Calculated properties

Task: estimate the HSE06@PBE result for W₂MoO₉ (Cmmm, no. 65) (-1.5% equibiaxial strain in (001)).
Answer: calculated minimum direct energy gap 2.700 eV